Q: What does r2SCAN with HSE06 band edges give for Er on Zn's site in wurtzite ZnO (P63mc) (remark: further charges may be stable; 4f levels left out)?
A: The Ec − ε(+/0) is 0.03 eV.